[harmonic transition-state theory on RPBE//rev-vdW-DF2] surface reaction SiH2I2* → SiH2I* + I* on CsCl-type RuSi (110), Ru/Si-terminated, carrying 12.3 O per nm² beforehand, 0.97 nm² cell (remark: the surface itself rearranges; the layer rearranges into a lower form than its reference; it may split as it lands; the layer has a lower arrangement that the search missed; counts from the reactant's rearranged layer; the search may have missed a lower arrangement of the layer; may include a further rebuilding of the surface; the reactant is unbound in this method, so this means little): log10 kf(200 °C) in s⁻¹ = -8.2, log10 kf(300 °C) in s⁻¹ = -4.5, log10 kf(400 °C) in s⁻¹ = -1.9
[GGA-PBEsol] β-Si3N4(0001) with 6.0 NH2/nm² and 6.0 NH/nm², band of the antisymmetric N-C stretch of CH3 bonded to N (2 modes per cell) at the reacting site before the step N-Hf(NH2)(NMe2)2* + NH3 → N-Hf(NH2)2(NMe2)* + HNMe2 (earlier: Hf(NMe2)4 binds at N-H and loses NMe2 as HNMe2, then NH3 replaces the grafted group's NMe2 with NH2, releasing HNMe2), 1.5 nm² cell (remark: not checked against measurements): integrated IR absorption intensity per cell, polarised along the surface normal = 12 km/mol
[RPBE//rev-vdW-DF2] CH2C(CH)CH2 on the Hf/N-terminated (100) surface of HfN (remark: the same calculation in rev-vdW-DF2 missed its lab check): ΔE_form (ref. CH4(g) and H2(g)) = 4.81 eV
[r2SCAN+rVV10] α-cristobalite SiO2(101) surface with 4.9 single silanol groups per nm², band of the bend of OH bonded to Si (mixed with the Si-O stretch of OH bonded to Si; motion of the slab's own bonds; the higher in wavenumber of 2 such; one mode per cell) at the reacting site before the step O-HfCl3* + Me2NNH2 → O-HfCl2(NHNMe2)* + HCl (earlier: HfCl4 binds at O-H and loses Cl as HCl), 1.6 nm² cell (remark: not checked against measurements): integrated IR absorption intensity per cell, polarised along the surface normal = 0.3 km/mol
[HSE06//r2SCAN+rVV10] Si(111), each top Si atom capped by one F, after adsorption of 10.4 F nm⁻², removal of one surface atom as SiF2(g), 1.15 nm² cell (remark: not checked against measurements; a rebuilt layer, which a real surface needn't reach; an upper bound): lowest removal energy found among the sites, with any ligands supplied by the surface = 1.23 eV
[r²SCAN] In2O3 (Ia-3) doped on O sites at an atomic ratio Se/(Se + O) = 4.17% (1.9×10²¹ cm⁻³), periodic array of neutral dopants, at the undoped r2SCAN lattice, no spin-orbit coupling (remark: not checked against measurements): shift of the valence band maximum on doping, referenced to the host atomic cores = -0.049 eV, valence-band-edge spectral weight after doping = 84 %, Se share of the VB edge = 0.5 %, CBM shift upon doping, with host-core alignment = 0.176 eV, spectral weight retained by the conduction band edge = 93 %, Se contribution to the conduction band minimum = 2.7 %
[r2SCAN on HSE06 geometries] hexagonal GeO2, Hf substitutional on Ge, charge +1, spin 1/2, about C1 symmetry, nucleus: O with 1 Ge at 1.85 Å and 1 Hf at 2.11 Å, with the most spin: ¹⁷O quadrupolar coupling constant CQ = -10.0 MHz, Voronoi spin population of the atom = 0.689 electrons
[r2SCAN on r2SCAN+rVV10 geometries] bare (101) surface of anatase TiO2, C atom (bonded to 2 O and C) of intact adsorbed CF3COOH, coverage 0.86 per nm²: net Bader charge of the carbon atom in the ground state = 1.77 e
[r²SCAN] amorphous indium gallium oxide with an atomic In:Ga ratio of 1:2, In atom (bonded to 6 O; 3.89 Å from the defect) at interstitial H (charge -1; as a hydroxyl; nearest metals Ga at 2.3 Å, Ga at 2.5 Å, Ga at 2.5 Å, Ga at 2.6 Å and In at 3.0 Å) (remark: not checked against measurements; a learned potential made the glass; metals trap two of the electrons, and in HSE06 such forms are almost never as stable as charge +1; includes a lasting rearrangement of the glass; without the cell's charged background, about 0.2 eV higher per unit of positive charge; with the core hole its sign may differ): initial-state In 1s core-level binding energy shift relative to the In average in the defect-free film = -0.02 eV, initial-state ΔBE(In 1s) vs. the same atom without the defect = -0.02 eV
[RPBE//r2SCAN+rVV10] bare InAs(110), reaction ZnEt2 → ZnEt* + Et* (dissociative adsorption), 1.57 nm² cell (remark: r2SCAN+rVV10 missed its lab check on barriers): Ea (relative to the adsorbed state) = 0.23 eV, ETS relative to separated reactants = 0.65 eV, activation energy of the reverse reaction = 0.74 eV, overall energy barrier (largest rise from any state to a later one) = 0.65 eV
[DD-PBE0 on HSE06 geometries] bixbyite In2O3, complex formed by a Mo substitutional on In and the F interstitial, charge 0, spin 1, on the In site with 6 O at a mean 2.19 Å, about C1 symmetry, nucleus: In with 6 O at 2.17 to 2.22 Å, 3.39 Å from the atom with the most spin: ¹¹⁵In nuclear quadrupole coupling constant = 165 MHz, Voronoi spin population of the atom = 0.009 electrons
[r2SCAN+rVV10] OH-covered monoclinic HfO2(-111) (2.3 terminal OH nm⁻², 2.3 bridging OH nm⁻²), band of the Hf-O stretch of O bonded to Hf and Mo (mixed with the antisymmetric Hf-O stretch of O bonded to three Hf and Mo; Mo-O stretch of O bonded to three Hf and Mo; one mode per cell) at the reacting site before the step O-MoO2Cl* + H2O → O-MoO2(OH)* + HCl (earlier: MoO2Cl2 binds at O-H and loses Cl as HCl), 1.3 nm² cell (remark: less sure, as it couples to atoms that were held): band composition (share of the assigned motion) = 43 %
[HSE] O vacancy with added 2 F near the interface of HfO2/SiO2 on Si(001), 0.1 Å into the amorphous SiO2 from interface 1, the upper (001) face of Si against SiO2 (remark: one site in one model; not checked against measurements): binding energy (positive if bound) relative to 2 separate atoms of interstitial F 6.5 Å into the Si (Fermi level at the VBM of Si) = 2.79 eV, binding energy (positive if bound) relative to 2 separate atoms of interstitial F 6.5 Å into the Si (Fermi level at mid-gap of Si) = 3.92 eV, binding energy (positive if bound) relative to 2 separate atoms of interstitial F 6.5 Å into the Si (Fermi level at the CBM of Si) = 3.99 eV
[r2SCAN ΔSCF on r2SCAN+rVV10 geometries] hydroxylated monoclinic ZrO2(-111), with 4.5 bridging OH per nm², C atom (bonded to H, 2 C and Mg; one of 5 alike) of intact adsorbed MgCp2, coverage 0.75 per nm² (remark: its lab check passed, but had no case like this; partly dissociated, with a bond stretched by over 18%; a bond of the surface opens): C 1s binding energy (referenced to the vacuum level of the adsorbate-free surface, calibrated to one measured line) = 288.10 eV
[transition-state theory on ωB97M-V//r2SCAN+rVV10] otherwise H-covered (000-1) surface of 4H-SiC, reaction PH3(g) → PH2* + H* (dissociative adsorption) at two neighbouring top atoms (bare C and bare C), 0.98 nm² cell (remark: r2SCAN+rVV10 missed its lab check on barriers; a spin crossing wasn't calculated): lg(k/s⁻¹), adsorbed state → TS, at 1100 °C = 12.3, lg(k/s⁻¹), adsorbed state → TS, at 1350 °C = 12.3, lg(k/s⁻¹), adsorbed state → TS, at 1600 °C = 12.3
[r2SCAN+rVV10 + harmonic transition-state theory on rescaled r2SCAN geometries and vibrations] TiSi2 (Cmcm), Br diffusing interstitially, at rest Br takes a site of Si and pushes that atom out, in the fastest direction, along [001] (remark: not checked against measurements; the lowest interstitial has a host atom off its site, which may take a high barrier to reach; the small cell strains the saddle, raising its energy; the barrier for three-dimensional diffusion is at rougher settings; one hop wasn't confirmed by a DFT saddle, so a barrier may be higher; a lower path may have been missed; most of the impurity would be trapped at vacancies, so a measured diffusivity would be lower; reaching this path from the most stable site may cost more): common logarithm of the diffusion constant in m² s⁻¹ at 100 °C = -28.4, common logarithm of the diffusion constant in m² s⁻¹ at 400 °C = -18.8, common logarithm of the diffusion constant in m² s⁻¹ at 800 °C = -14.2, activation energy for diffusion from the Arrhenius slope at 400 °C = 1.62 eV, common logarithm of the diffusion frequency factor D₀ in m²/s at 400 °C = -6.7
[r2SCAN on HSE06 geometries] C (Fd-3m), S on C's site, charge +1, spin 1/2, about C3v symmetry, nucleus: S with 4 C at 1.69 to 1.82 Å, part of the defect and with the most spin: CQ(³³S) = 17.7 MHz, Voronoi spin population of the atom = 0.363 electrons
[HSE] beta-Ga2O3, Ir substitutional on Ga, charge +2, spin 1, on the Ga site with 6 O at a mean 2.00 Å, about Cs symmetry, nucleus: O with 2 Ga at 1.90 to 2.03 Å and 1 Ir at 1.94 Å, 1.94 Å from the atom with the most spin, mean of 2 alike: principal component of A(¹⁷O) with the smallest absolute value = 3.55 MHz, ¹⁷O A-tensor eigenvalue of intermediate magnitude = 4.53 MHz, ¹⁷O principal hyperfine coupling constant (largest in magnitude) = -38.0 MHz, core contribution to the ¹⁷O Fermi contact term = 11.1 MHz
[HSE06-D3(BJ)//r2SCAN+rVV10] fluorinated (10-10) facet of wurtzite-phase ZnO carrying 11.9 F per square nanometre, ligand transfer F* + CF3COOH → CF3COO* + HF, which hands CF3COO to a top Zn atom (originally bonded to 4 F and 1 O), 1.34 nm² cell (remark: r2SCAN+rVV10 missed its lab check on barriers; a lower path may exist; the barrier may be largely the molecule's release from another site; the product has a lower form; the saddle may be that of another motion; the surface is metastable, as it has a lower form): overall energy barrier, desorption included (largest energy rise from any state to any later state) = 0.83 eV
[PBEsol ΔSCF on r2SCAN+rVV10 geometries] uncovered (111) face of aluminum, C atom (in C6O5W; bonded to W, and to 3 Al of the surface) of reacted W(CO)6 (split into C6O5W (on Al) and O (on Al)), coverage 0.91 per nm² (remark: its lab check passed, but had no case like this; other products may be lower): C 1s binding energy (referenced to the Fermi level, calibrated to one measured line) = 281.93 eV
[rev-vdW-DF2] reaction Cu(hfac)(cod)* → Cu(CF3C(O)CC(CF3)O)(cod)* + H* on Al-terminated θ-CuAl2(001) precovered with 21.9 Cu per nm², 1.83 nm² cell, cod: 1,5-cyclooctadiene, hfac: hexafluoroacetylacetonate (remark: this method missed its lab check on clean surfaces' barriers; the barrier may be far too high, as the path may not begin at the reactant's lowest pose; counts from the reactant's rearranged layer; the top may be too high, as its layer is in a higher form than the reactant's; the layer is metastable): energy of the activated complex relative to the reactant in the gas phase = -0.68 eV
[r2SCAN+rVV10] p(2×2) asymmetric-dimer reconstruction of clean Ge(100), Cl atom (in Cl2Ge; bonded to Ge, and to Ge of the surface; one of 2 alike) of reacted GeCl4 (split into Cl2Ge (on Ge) and 2 × Cl (on Ge)), coverage 0.78 per nm² (remark: other products may be lower): r(Cl-Ge) = 2.44 Å, Cl–Ge bond length to the surface = 2.44 Å, vertical position with respect to the top non-H surface atom prior to adsorption = 1.8 Å
[GGA-PBEsol] hydroxylated α-Al2O3(0001), with 15.3 bridging OH per nm², band of the bend of OH bonded to two Al (the 4th highest in wavenumber of 4 such; one mode per cell) at the reacting site after the step O-H* + Si(nPr)Cl3 → O-Si(nPr)Cl2* + HCl, 1.4 nm² cell (remark: not checked against measurements; the product may have lower forms; less sure, as it couples to atoms that were held): integrated IR absorption intensity per cell, polarised along the surface normal = 30 km/mol
[r2SCAN+rVV10] GaN(0001) with three OH and one H2O per four top-layer Ga atoms, one on each, etch step *Ga + *OH + HF(g) + NH3(g) → *Ga-F + H2O(g) + NH3(g) (HF turning OH into H2O, with NH3 as the proton's relay), 1.05 nm² cell (remark: not checked against measurements; a barrierless path may exist; a higher saddle may lie on the way; the polar slab has an unscreened field; the saddle covers only a later part of the step; the saddle covers only part of the step; the saddle may be that of another motion; the surface is metastable, as it has a lower form): reverse barrier from an intermediate = 0.51 eV
[ωB97M-V//r2SCAN+rVV10] hydroxylated hexagonal La2O3(0001), with 10.0 OH per nm², reaction O-Zr(NMe2)3* + H2O → O-Zr(NMe2)2(OH)* + HNMe2 (co-reactant's ligand exchange; following O-H* + Zr(NMe2)4 → O-Zr(NMe2)3* + HNMe2; the grafted Zr is bonded to one O and two OH of the surface), 1.20 nm² cell (remark: r2SCAN+rVV10 missed its lab check on barriers; a higher saddle may lie on the way; the saddle covers only a later part of the step): activation energy from the start of the reaction path = 0.42 eV, ETS relative to separated reactants = -0.79 eV, overall activation energy, largest rise from any state to a later one, with desorption included = 0.54 eV
[HSE] h-BN (P63/mmc), Si substitutional on B, at the measured lattice, charge 0, spin 1/2, about C3v symmetry, nucleus: N with 2 B at 1.43 Å and 1 Si at 1.69 Å, 1.69 Å from the atom with the most spin, mean of 3 alike: ¹⁴N Fermi contact hyperfine constant = 19.4 MHz, ¹⁴N dipolar HFCC A_dip (A∥ = A_iso + 2A_dip) = 3.48 MHz, e²Qq/h (¹⁴N) = -1.30 MHz, EFG asymmetry (Vxx − Vyy)/Vzz = 0.09, Voronoi spin population of the atom = 0.065 electrons, spin-up minus spin-down s occupation in the atom's PAW sphere = 0.007 electrons
[GGA-PBEsol] amorphous InGaZnO4 with a surface OH density of 6.9 nm⁻², band of the In-O stretch of OH bonded to Al and In (mixed with the skeletal bend at Al bonded to two C and two O; one mode per cell) at the reacting site after the step O-H* + AlMe3 → O-AlMe2* + CH4, 1.2 nm² cell (remark: such values missed their lab check in r2SCAN+rVV10; one small patch, and a learned potential made the glass; the product may have lower forms): ν̃_harm = 355 cm⁻¹
[GGA-PBEsol] CoSi2, non-close-packed step running along [11-2] on the (111) surface, fluorite structure, unreconstructed, terrace ending in a whole Si-Co-Si layer, one layer high, from the vicinal (597) surface with terraces 13.2 Å wide, lowest-energy edge termination in PBEsol at midway chemical potentials, whose least coordinated atom is Si with 5 neighbours, with 1 more Si atom per period than the crystal and its terraces would have, mean over the Co atoms with 7 neighbours within 2.76 Å: outward relaxation perpendicular to the vicinal surface relative to the bulk-terminated position = 0.03 Å, average bond length change relative to bulk = -0.5 %, εd − EF (occupied states only) = -2.16 eV
[PBEsol on HSE06 geometries] Ge(110)–GeO2 interface, Ge dangling bond (backed by three Ge) (charge 0; spin moment 1 μB; 0.9 Å into the Ge from the interface; nearest its centre are Ge at 0.0 Å, Ge at 2.4 Å and Ge at 2.4 Å) in a stack (remark: atoms' shifts narrowly missed their lab check; one small model of the interface): initial-state Ge 2p XPS shift produced by the defect at a single atomic site 0.0 Å from its center = -0.06 eV, mean initial-state Ge 2p core-level shift (CLS) in binding energy due to the defect for 2 atoms at 2.4 Å from its centre (lower in value of 2 inequivalent sets there) = -0.04 eV, initial-state Ge 2p BE shift due to the defect for the atom with the higher of 2 distinct values 2.4 Å from its center = 0.01 eV, initial-state O 1s XPS shift produced by the defect at a single atomic site 3.3 Å from its center = -0.03 eV, initial-state O 1s XPS shift produced by the defect at a single atomic site 3.4 Å from its center = -0.01 eV, initial-state O 1s XPS shift produced by the defect at a single atomic site 3.5 Å from its center = 0.00 eV
[r²SCAN] Mo solute at the fcc Ir Σ5 (001) twist boundary, substituting for Ir, 2.71 solute atoms per nm²: nearest-neighbor Mo-Ir distance (shortest) = 2.62 Å, net Bader charge of the Mo solute atom = 1.24 e, expansion normal to the boundary relative to the clean boundary = 0.00 Å
[GGA-PBEsol] Pb monomer on Pd(100): d(ad–Pd), shortest, most stable site = 2.70 Å, adsorption height at the most stable site, measured from the clean surface's topmost atom = 1.89 Å, atoms-in-molecules (AIM) charge at the lowest-energy site = 0.57 e, size of the adatom's Hirshfeld spin moment at its lowest-energy binding site = 0.00 μ_B
[HSE] N_Si–H complex near the Si(001)/Si4O5N2 interface, 7.3 Å into the Si from interface 1 (remark: one site in one model; the passivant doesn't stay bonded at the defect; not checked against measurements): Eb(H) at constant q = 0 (vs. free H atom, Eb > 0 means bound) = 2.88 eV, Eb vs. free H atom (EF = EV of Si, positive if bound) = 2.67 eV, binding energy relative to an isolated H atom with the Fermi level at Si midgap (positive = bound) = 2.88 eV, hydrogen binding energy referenced to the free atom for a Fermi level at the silicon conduction band edge (positive when bound) = 2.66 eV